Calculated properties

- Ag2HgPbS2Te2 (Aem2): PET-OMat-S (machine-learned potential) cell volume per atom 30.7 Å³/atom
- CsNa2Sb (Fm-3m): DFT (r2SCAN) average electron effective mass 0.31 m0
- Hf3TaS2Te5Se (Pm), -1.5% (010) biaxial strain: rVV10 average DOS within approximately ±0.4 eV of the Fermi level 0.409 states/eV per atom, E_strained − E_unstrained 2.812 meV per atom, ⟨σ∥⟩ (tension positive) -1.092 GPa
- SnSi3O8 (C2): PBE0 calculated bandgap energy 6.43 eV
- Fe5Ga2Si (I4/mmm), (001)-plane biaxial strain: +1.5%, cell clamped out of plane: PBEsol+DMFT largest screened d-shell local moment in the paramagnetic phase 2.166 Bohr magnetons, maximum equal-time d-shell moment 2.495 Bohr magnetons
- CsLaSeTe (R3m): SevenNet-0 (machine-learned potential) cell volume per atom 40.5 Å³/atom
- Tl2MnSnTe4 (I-42m): PBEsol+DMFT largest screened d-shell local moment in the paramagnetic phase 4.800 Bohr magnetons, maximum equal-time d-shell moment 4.821 Bohr magnetons
- indium monoantimonide (Cmcm), +1% (010) biaxial strain: PET-MAD-S 1.6 (machine-learned potential) (remark: doubtful) E_strained − E_unstrained -0.248 meV per atom, ⟨σ∥⟩ (tension positive) -0.229 GPa
- UBi2O6 (P-3m1), +1% (0001) biaxial strain: DFT (r2SCAN) relative change in the (0001) interplanar spacing -1.024 %
- Ti3IrN (Pm-3m): r2SCAN+SOC average DOS within approximately ±0.2 eV of the Fermi level 0.610 states/eV per atom
- Zr3Ge2SiN8 (R3m): DFT (r2SCAN) density 5.684 g/cm3, average nearest-neighbor distance ⟨dNN⟩ 1.931 Å, cell length a 6.184 Å, lattice parameter c 14.79 Å, mean distance d_avg of the 6 nearest atoms from the Zr site 2.187 Å
- CdCrF6 (R-3), on the lattice of CdMoF6: DFT (r2SCAN) largest local spin magnetic moment μ_spin 1.734 Bohr magnetons
- C4H6AuF6N2P (Pa-3), -2% axial strain in the [110] direction: r2SCAN+D3(BJ) (remark: doubtful) average electron effective mass 1.97 m0
- BaB2O3F2 (P31m): hybrid DFT (HSE06) calculated bandgap energy 9.24 eV
- yttrium sesquioxide (Pbcn): TPSS calculated bandgap energy 4.47 eV; vs experimental value: Y2O3 (cubic, Ia-3): band gap = 5.6 eV
- Ag4Au4Al (Cm): hybrid DFT (HSE06) average DOS within approximately ±0.2 eV of the Fermi level 0.241 states/eV per atom